DFT results

* MnCr$_2$Co$_3$ intermetallic (C2/m): HISS average DOS within approximately ±0.2 eV of the Fermi level 0.541 states/eV per atom
* C$_2$PbSi (Pmm2), P = 1.5 GPa: DFT-LDA volume per atom 14 Å³/atom
* HgPb$_2$S$_2$Te (I$\bar{4}$m2): AK13 harmonic average of the effective mass of holes over crystal directions 0.784 m_e
* Fe$_3$Co$_2$ intermetallic (P$\bar{3}$m1): PET-OMat-S (machine-learned potential) volume per atom 13 Å³/atom
* A15 PtTi$_3$: DFT (PBEsol) average DOS within approximately ±0.2 eV of the Fermi level 1.229 states/eV per atom
* Bi3SbV4O16 (P2), -1.6% biaxial strain in the (100) plane: PET-OMat-S (machine-learned potential) strain energy per atom 2.439 meV/atom, mean in-plane stress σ$_∥$ (positive = tensile) -1.832 GPa
* Ag$_2$CdSSe$_3$Si (Cm): DFT-LDA (remark: doubtful: it includes the strain energy of another functional's geometry) enthalpy of formation -0.3 eV/atom
* VMn$_2$Sn intermetallic (P4/mmm): DFT (PBEsol) (remark: doubtful) calculated density 8.429 g/cm3, nearest-neighbor distance averaged over all atoms 2.638 Å, a-axis length 4.002 Å, lattice constant c 3.439 Å, mean bond length between the Sn site and its 8 nearest neighbours 2.638 Å
* CdGeO$_6$Te (P312): DFT (r2SCAN) bulk modulus B 139 GPa
* Y5CoPd4 (P4/mmm): DFT (r2SCAN) enthalpy of formation -0.8 eV/atom
* cubic CdSe (F$\bar{4}$3m): Stillinger-Weber (force field) isotropic shear modulus μ (Hill approximation) 31.25 GPa, VRH-averaged elastic modulus E 78.48 GPa, elastic stiffness c11 87.50 GPa, elastic stiffness c12 36.53 GPa, elastic stiffness c44 35.82 GPa, Poisson's ratio (Voigt–Reuss–Hill average) 0.256 [experiment: CdSe (F-43m): Young's modulus = 53 GPa (film, on GaSb (211)B substrate, nanoindentation); CdSe (P63mc): shear modulus = 15.3 GPa, Poisson's ratio = 0.37]
* scandium platinum telluride (Sc$_6$PtTe$_2$) (P$\bar{6}$2m): hybrid DFT (HSE06) (remark: doubtful: it includes the strain energy of another functional's geometry) enthalpy of formation -1.0 eV/atom
* MnCu2 (Pnma): BEEF-vdW theoretical VBM–CBM gap 0.0 eV
* CPb$_6$Si$_3$ (I$\bar{4}$m2): TM (remark: doubtful) average DOS within approximately ±0.2 eV of the Fermi level 0.438 states/eV per atom
* NiAg6Al (P4/mmm): DFT (r2SCAN) volume per atom 16 Å³/atom
* Sn4Se3Te (Cmmm): WC (remark: doubtful: it includes the strain energy of another functional's geometry) enthalpy of formation -0.4 eV/atom
* HgMgS$_3$SeZn$_2$ (Cm): hybrid DFT (HSE06) theoretical VBM–CBM gap 2.1 eV
* CeZnGe (P63/mmc): SevenNet-l3i5 (machine-learned potential) volume per atom 22 Å³/atom
* Hf3Zr2VN6 (P3m1), -1% biaxial strain in the (0001) plane: hybrid DFT (HSE06) average DOS within approximately ±0.4 eV of the Fermi level 0.275 states/eV per atom, strain energy per atom 4.482 meV/atom, mean in-plane stress σ$_∥$ (positive = tensile) -6.664 GPa
* titanium tin platinum sulfide (TiSnPtS$_6$) (P3m1), biaxially strained by -1.6% in the (0001) plane: r2SCAN+rVV10 lattice strain Δd/d$_0$ of the (0001) planes 1.489 %
* Co3B (I-42m): MACE-MPA-0 (machine-learned potential) enthalpy of formation -0.2 eV/atom
* ordered Ta$_{0.625}$Nb$_{0.375}$ (P4/mmm): r2SCAN-L average DOS within approximately ±0.2 eV of the Fermi level 1.477 states/eV per atom
* IrCo$_2$Ni$_2$ intermetallic (C2/m): vdW-DF2 volume per atom 13 Å³/atom
* BaGe$_2$Ni$_2$O$_8$ (P$\bar{3}$): PBE+U largest local spin magnetic moment μ$_{spin}$ 2.120 Bohr magnetons